Al1 O4 Ru1 [C2/m, no. 12]; r2SCAN meta-GGA; magnetic moment 0.00 μB per atom
Ni1 O3 Sr1 [R-3m, no. 166]; r2SCAN meta-GGA; calculated bandgap energy 0.31 eV